TaSe2, atomically thin sheet, at the lattice parameters of VSe2 by DFT (PBEsol) → density of states within about 0.2 eV of the Fermi energy 0.617 states/eV per atom